Task: estimate the r2SCAN+rVV10 result for the etch step *Al + *OH + HF(g) + H2O(g) → *Al-F + H2O(g) + H2O(g) (HF turning OH into H2O, with H2O as the proton's relay) on AlN(0001), with OH on three in four of the top Al atoms and H2O on the rest (1.00 nm² cell) (remark: other bonds change too; the polar slab has an unscreened field; the surface is metastable, as it has a lower form).
Answer: change in the cell's outward dipole (after the step, with any gaseous product gone, from the surface before the step) -0.08 e Å

Q: What does B3LYP-D4/C-PCM with no outer waters give for aqueous [MnCl3(H2O)3] (octahedral, quintet)?
A: The shortest bond length from Mn to Cl is 2.270 Å, the longest bond length from Mn to Cl is 2.286 Å, the shortest bond length from Mn to water is 2.094 Å and the longest bond length from Mn to water is 2.286 Å.

Task: estimate the transition-state theory with Eckart tunneling on ωB97M-V//ωB97X-D3(BJ) result for the gas-phase reaction Si(OCH3)3(CH2CH2CH3) + cyclo[OSiH2OSiH2] → Si(OCH3)2(CH2CH2CH3)(OSiH2OSiH2OCH3) (second reactant: a molecular model of a siloxane ring of two Si; surface modeled: silica) (remark: not checked against measurements; overstated, as the saddle lies below the reactants).
Answer: log10 of the reaction probability per collision (100 °C, high-pressure limit) -6.6, log10 of the reaction probability per collision (200 °C, high-pressure limit) -6.6, log10 of the reaction probability per collision (300 °C, high-pressure limit) -6.7 and log10 of the reaction probability per collision (400 °C, high-pressure limit) -6.7

Task: estimate the harmonic transition-state theory on r2SCAN+rVV10//rev-vdW-DF2 result for the reaction Mo(CH2CHCH2)Cp(CO)2* → Mo(CH2CHCH2)(CO)2* + (Cp)* on Mo(110) precovered with 1.7 CH2CHCH2 per nm² (in-plane cell area 1.75 nm²) (remark: the same calculation in rev-vdW-DF2 missed its lab check on clean surfaces' barriers; an adsorbed state may be short-lived; a lower path may have been missed; only an estimate, as no saddle converged; may be too fast, as any rise to the separated fragments isn't counted; DFT didn't follow the whole path).
Answer: log10 of the forward rate constant in s⁻¹ (200 °C) -17.6, log10 of the forward rate constant in s⁻¹ (300 °C) -12.1 and log10 of the forward rate constant in s⁻¹ (400 °C) -8.1

Q: What does RPBE on r2SCAN+rVV10 geometries give for one Ni atom on free-standing monolayer 1H-MoS2 with one S vacancy in the top face, under 6% biaxial tensile strain (remark: not checked against measurements; assumes that the spin changes freely)?
A: The barrier to pass through the sheet from where it lands (from above) is 1.50 eV and the barrier to pass through the sheet from where it lands (from below) is 0.60 eV.

Task: estimate the rev-vdW-DF2 on r2SCAN+rVV10 geometries result for one O2 molecule on free-standing monolayer 1H-MoS2 with one S vacancy in the upper face (remark: r2SCAN+rVV10 missed its lab check on the few such cases measured; bonds of the sheet break open; one such state, which may not be the lowest).
Answer: energy relative to the free gas (dissociated and chemisorbed) -3.60 eV

Task: estimate the PBE0-D3(BJ)/SMD//B3LYP-D4 result for Si–O bond cleavage in Si(OSiH3)F2-OSiH3 (a cluster model of SiO2) by HF in aqueous solution (microsolvated by 6 extra waters, 1 mol/L etchant, associative route) (remark: this method missed its lab check).
Answer: Gibbs energy of the third intermediate relative to the separated reactants (adduct, 25 °C) 38.6 kJ/mol, Gibbs energy of the fourth transition state relative to the separated reactants (Si-O breaks, 25 °C) 49.9 kJ/mol and Gibbs energy of the product complex relative to the separated reactants (25 °C) 26.9 kJ/mol

Task: estimate the transition-state theory on r2SCAN+rVV10 result for the etch step *AlBr2 + *Br → AlBr3(g) (the Al is an adatom, and takes Br from the terrace) on RuAl(110) bearing 4.0 Br per nm² on the terrace (surface area of 1.00 nm² per cell) (remark: not checked against measurements; r2SCAN+rVV10's magnetism here may be an artefact; the products lie above the transition state).
Answer: log10 of the rate constant of crossing the barrier in s⁻¹ (25 °C) 10.8, log10 of the rate constant of crossing the barrier in s⁻¹ (250 °C) 11.5 and log10 of the rate constant of crossing the barrier in s⁻¹ (600 °C) 11.8

Q: What does r2SCAN-D4/SMD//B3LYP-D4 give for the Si(OSiH3)2(CH3)-OSiH3 + H2O reaction (aqueous, H3PO4-assisted, Si-O cleavage, low-k OSG cluster model) (microsolvated by 3 extra waters, 1 mol/L etchant, associative route) (remark: this method missed its lab check)?
A: The Gibbs energy of the reactant complex relative to the separated reactants (25 °C) is 22.5 kJ/mol, the Gibbs energy of the intermediate relative to the separated reactants (adduct, 25 °C) is 103.8 kJ/mol, the Gibbs energy of the second transition state relative to the separated reactants (Si-O breaks and 2 H transfers, 25 °C) is 104.0 kJ/mol and the Gibbs energy of the product complex relative to the separated reactants (25 °C) is 30.2 kJ/mol.

Q: What does RPBE//r2SCAN+rVV10 give for the reaction Al(CH3)3(g) → Al(CH3)2* + CH3* (dissociative adsorption; Al(CH3)2 goes to the C atom and CH3 to the Si atom) at an atom of a step's edge and a top atom bonded to it (bare Si and bare C) on otherwise H-covered 4H-SiC(000-1) with bilayer steps (2.62 nm² cell) (remark: not checked against measurements)?
A: The adsorption energy before reaction (negative if bound) is -0.71 eV and the reaction energy (from the separated reactants to the product) is -2.02 eV.

Task: estimate the RPBE + a Boltzmann size-effect model result for CrB-type WB (Fuchs–Sondheimer p = 0, no grain-boundary scattering, averaged over orientations) (remark: not checked against measurements; its bulk resistivity comes from a calculation that missed its lab check).
Answer: thin-film resistivity at 295 K (5 nm thick) 22.6 μΩ cm, thin-film resistivity at 295 K (10 nm thick) 18.8 μΩ cm, thin-film resistivity at 295 K (20 nm thick) 16.8 μΩ cm and thin-film resistivity at 295 K (50 nm thick) 15.7 μΩ cm

Q: What does PBEsol give for m-phase Hf0.5Zr0.5O2 (P21/c) with a titanium content of 12.5% of all cations (0 GPa, Hf14Zr14Ti4O64 quasirandom supercell, single configuration) (remark: not checked against measurements)?
A: The shortest edge of the pseudocubic cell is 5.072 Å, the middle edge of the pseudocubic cell is 5.159 Å and the longest edge of the pseudocubic cell is 5.257 Å.

Task: estimate the rev-vdW-DF2 result for the Mo2N(001) slab (β phase, Mo/N termination) with MoONCl2 adsorbed.
Answer: Mo-O bond length within the adsorbate 1.92 Å

Q: What does r2SCAN + T-matrix and Boltzmann transport give for a Ca atom occupying a Ga lattice site in GaN (charge state -1, free-carrier scattering neglected, defect concentration 1 × 10²⁰ cm⁻³, directionally averaged) (remark: this method missed its lab check on dopants that give free carriers; the defect's scattering is probably a little low)?
A: The lattice thermal conductivity at 300 K (free paths limited by boundaries to 20 nm) is 17.9 W/(m K), the lattice thermal conductivity at 300 K (free paths limited by boundaries to 100 nm) is 43.0 W/(m K) and the lattice thermal conductivity at 300 K (free paths limited by boundaries to 1000 nm) is 81.4 W/(m K).

Q: What does HSE06-D3(BJ)//r2SCAN+rVV10 give for the reaction PH3(g) + H* → PH2* + H2(g) (exchange with a surface group; the two bonds swap partners) at a surface Si atom that is rebonded to a step on H-covered Si(001)-2×1 with rebonded SB steps (4.73 nm² cell) (remark: not checked against measurements)?
A: The activation barrier (from the adsorbed state) is 2.19 eV, the transition-state energy (relative to the separated reactants) is 1.84 eV, the reverse barrier (from the adsorbed products) is 2.26 eV and the overall barrier (largest rise from any state to a later one, desorption included) is 2.19 eV.

Task: estimate the HSE06-D3(BJ)//r2SCAN+rVV10 result for the reaction LaCl3* → La vacancy + LaCl3(g) at a top La atom (originally bonded to 9 F) on LaF3(0001) (1.33 nm² cell) (remark: not checked against measurements).
Answer: desorption energy of the etch product 6.67 eV